Crystal, System, Functional, Remark, Result
hydroxylated α-quartz SiO2(0001) (9.7 geminal silanols/nm²), "etch step (*O)SiF3 + CF4(g) → *OCF3 + SiF4(g) (CF4 breaking the last Si-O back bond; once the site has reacted with 1 HF), 1.44 nm² surface cell", HSE06-D3(BJ)//r2SCAN+rVV10, -, "computed pre-reaction bandgap of the thin slab with surface states 7.45 eV; position of the slab's highest filled level prior to reaction, with the vacuum level set to zero -9.12 eV; vacuum-aligned LUMO level of the starting slab -1.67 eV; computed Eg (thin slab with surface states, after the step, any gaseous product desorbed) 7.45 eV; slab HOMO energy vs. vacuum after reaction, with any gas-phase product removed -8.97 eV; slab LUMO energy vs. vacuum after reaction, with any gas-phase product removed -1.51 eV"
InAs, Re_In, HSE06, a charge may not be stable; this method missed its lab check, highest stable charge state 2 e
Ru, "Mo_Ru–V_Ru complex, lowest-energy state along the hop path", RPBE, a rival form or path lies close; the same calculation in PBEsol missed its lab check, "lowest eigenvalue of the elastic dipole tensor (positive for lattice expansion) -5.7 eV; intermediate eigenvalue of the elastic dipole tensor (positive for lattice expansion) -4.2 eV; elastic dipole tensor, max. principal value (> 0 for expansion) -2.9 eV"
bare Cu(111), "reaction [C4H9S]* + Hf(NEtMe)4 → NEtMe* + [C4H9S]Hf(NEtMe)3* (Hf(NEtMe)4 = tetrakis(ethylmethylamido)hafnium) at a full inhibitor layer of butanethiol (bound by BuSH → C4H9S* + ½ H2; 6.1 per nm²), less one molecule per cell,, 1.48 nm² cell", rev-vdW-DF2//r2SCAN+rVV10, "not checked against measurements; a higher saddle may lie on the way; a surface atom is drawn up, over an unknown barrier; an inhibitor lifts off the surface, over an unknown barrier; an unconfirmed saddle", TS energy relative to separated reactants 1.60 eV; ΔE‡ (from the adsorbed state) 2.18 eV
am-InGaZnO4, "Zn atom (bonded to 5 O; to 4 O without the defect; 3.52 Å from the defect) at an O vacancy (charge +2; the missing O was bonded to 1 Ga and 3 Zn; nearest metals Zn at 2.1 Å, Zn at 2.1 Å, Ga at 2.1 Å, Zn at 2.3 Å and Ga at 3.1 Å)", r²SCAN, "not checked against measurements; a learned potential made the glass; without the cell's charged background, about 0.2 eV higher per unit of positive charge; with the core hole its sign may differ", "ΔEB(Zn 1s, initial state) with respect to the pristine-film Zn average 0.10 eV; initial-state chemical shift of the Zn 1s XPS binding energy from the same atom's defect-free value 0.24 eV"
Si36O75H6 model of amorphous SiO2 with a 1:6 OH-to-Si ratio, "one NH3 molecule, transition state with closest guest–host pair H···O at 2.02 Å, in one cell's bottleneck, bounded by a ring of 10 Si plus 10 O and centred 2.21 Å from the nearest atom of the glass without the guest", r2SCAN+rVV10, the glass is a bond-switching model; a lower path may be missing, rigid-host harmonic frequency ω of guest mode 7 (in descending order of frequency) 470 cm⁻¹; rigid-host harmonic frequency ω of guest mode 8 (in descending order of frequency) 460 cm⁻¹; rigid-host harmonic frequency ω of guest mode 9 (in descending order of frequency) 320 cm⁻¹; rigid-host harmonic frequency ω of guest mode 10 (in descending order of frequency) 260 cm⁻¹; rigid-host harmonic frequency ω of guest mode 11 (in descending order of frequency) 200 cm⁻¹
gas-phase reaction B(NHtBu)3 → B(NHtBu)2 + NHtBu, -, ωB97M(2)//PBE0-D3(BJ), not checked against measurements, bond strength as the dissociation enthalpy at T = 298 K 478.2 kJ mol⁻¹
second intermediate in the aqueous cleavage of the Hf-O bond of Hf(OH)3-OAl(OH)2(H2O) (a cluster model of doped or mixed HfO2) by H2O2 (keeping its O-O bond), "3 further explicit waters, etchant at 1 mol/L, a path on which the metal first binds the new group; at this point: with the bond whole and a new group other than water on the metal", ωB97M-V/SMD//B3LYP-D4, -, Hf-O Wiberg bond order (bond to the leaving group) 0.39; IAO net charge q(Hf) of the central atom 1.72 e; IAO atomic charge on the departing O atom -0.87 e
amorphous Ga-Zn-O with Ga:Zn = 1:2, "Zn atom (neighbours O at 2.00, 2.03 and 2.03 Å; H at 1.60 Å; nearest metal Zn at 2.79 Å; 1.6 Å from the defect) at interstitial H (charge -1; as H on metal; nearest metals Zn at 1.6 Å, Zn at 1.8 Å, Zn at 2.8 Å, Zn at 3.2 Å and Ga at 3.3 Å)", r²SCAN, "not checked against measurements; a learned potential made the glass; usually not the lowest form at this charge; includes a lasting rearrangement of the glass; without the cell's charged background, about 0.2 eV higher per unit of positive charge; with the core hole its sign may differ", "ΔEB(Zn 1s, initial state) with respect to the pristine-film Zn average 0.94 eV; initial-state chemical shift of the Zn 1s XPS binding energy from the same atom's defect-free value 0.24 eV"
gas-phase dissociative electron attachment e⁻ + HfCl(OMe)2 → HfCl(OMe) + OCH3⁻, -, ωB97M-V//ωB97X-D3(BJ), not checked against measurements; the spin-orbit correction may lower a closed shell slightly too much, reaction threshold energy from thermochemistry at 0 K 3.43 eV
gas-phase dissociation MgCp2 → MgCp + Cp, -, ωB97M-V//ωB97X-D3(BJ), not checked against measurements, bond dissociation energy (BDE) at 0 K 3.53 eV
F dopant on the O site at the 180° (100) domain wall in orthorhombic Pca2_1 Hf0.5Zr0.5O2, "with the tetragonal pattern reversed and the polar layers in register, cations ordered in planes that alternate along c, charge +1, defect at (0.25, 0.75, 0.25) of the non-polar parent's cell, 3-fold O site, one defect per 51 Å² of wall, wall moving with oxygen crossing the cation plane", r2SCAN+rVV10, not checked against measurements, "DW migration barrier, defect-free, same wall area 0.112 eV"